Computed values

CdLi₄O₃ in No. 166 was studied in r²SCAN, where its volume equals 9 Å³/atom. AgB₃O₅ in No. 33 was studied in r²SCAN, where its volume equals 10 Å³/atom. GaHgInSe₄ in No. 82 was studied in r2SCAN+rVV10, where its volume equals 27 Å³/atom. NiPd₅Zn₄ in No. 123 was studied in r²SCAN, where its volume equals 14 Å³/atom. Ba₃BiO in No. 221 was studied in r2SCAN+rVV10, where its volume equals 32 Å³/atom. Within r²SCAN, Co₃Ni₂Rh in No. 70 is found to have a volume of 11 Å³/atom. Within r²SCAN, AgSc₂Sn in No. 123 is found to have a volume of 21 Å³/atom. Within r2SCAN+U, B₂InNiO₆ in No. 2 is found to have a volume of 9 Å³/atom. La21Cr8Sn7C12 in R3m was studied in r²SCAN, where its volume equals 24 Å³/atom. AgLa₂S₅Y in No. 36 was studied in r²SCAN, where its volume equals 23 Å³/atom. Within r²SCAN, CaN₃Ru in No. 10 is found to have a volume of 13 Å³/atom. Fe₃O₂₄P₆TiV₂ in No. 1 was studied in r2SCAN+U, where its volume equals 12 Å³/atom.